## As<sub>3</sub>Pd<sub>4</sub>Sr<sub>2</sub> (I-4m2, #119)
PBEsol results
electronic density of states near the Fermi level (within about 0.2 eV): 0.462 states/eV per atom

## Pt2CuAl4 (C2/m)
PBEsol results
electronic density of states near the Fermi level (within about 0.2 eV): 0.303 states/eV per atom
arithmetic mean of the Voigt and Reuss shear moduli: 48.22 GPa
Hill-averaged Young's modulus: 129.8 GPa
Poisson's ratio (Voigt–Reuss–Hill average): 0.346
longitudinal sound velocity v<sub>l</sub> (polycrystalline): 4.701 km s⁻¹
isotropic aggregate V<sub>S</sub>: 2.280 km s⁻¹

## IrMoNi (P2<sub>1</sub>/m, #11)
vdW-DF-C09 results
electronic density of states near the Fermi level (within about 0.2 eV): 0.756 states/eV per atom

## AsGeZr<sub>3</sub> (Cmcm, #63)
r2SCAN results
electronic density of states near the Fermi level (within about 0.2 eV): 0.659 states/eV per atom
arithmetic mean of the Voigt and Reuss shear moduli: 38.90 GPa
Hill-averaged Young's modulus: 104.9 GPa
Poisson's ratio (Voigt–Reuss–Hill average): 0.348
longitudinal sound velocity v<sub>l</sub> (polycrystalline): 5.036 km s⁻¹
isotropic aggregate V<sub>S</sub>: 2.428 km s⁻¹